We ran r2SCAN+D3(BJ) on TiPtS3Se in P3m1 (-1.6% biaxial strain in the (0001) plane) (remark: without LO-TO splitting) and found that its ω_max(Γ) is 378 cm-1.

We ran r2SCAN on Mg3Cd3Se2Te4 in P3m1 (remark: without LO-TO splitting) and found that its ω_max(Γ) is 302 cm-1.

When Ta2CSe2 in R-3m is calculated with HSE06+D3(BJ) (remark: without LO-TO splitting), the ω_max(Γ) is 625 cm-1.

When Ba2HgO2Br2 in C2/m (-1.2% uniaxial strain along [001]) is calculated with r2SCAN+D4 (remark: without LO-TO splitting), the ω_max(Γ) is 582 cm-1.

We ran PBEsol on SrPbCu2P2 in P-3m1 (remark: without LO-TO splitting) and found that its ω_max(Γ) is 289 cm-1.

When In2Al2AsP3 in P3m1 is calculated with PBEsol (remark: without LO-TO splitting), the ω_max(Γ) is 429 cm-1.

When In3Al2P3As2 in Imm2 is calculated with HSE06 (remark: without LO-TO splitting), the ω_max(Γ) is 421 cm-1.

When InGa2Al3As6 in P3m1 (+1.5% biaxial strain in the (0001) plane) is calculated with r2SCAN (remark: without LO-TO splitting), the ω_max(Γ) is 376 cm-1.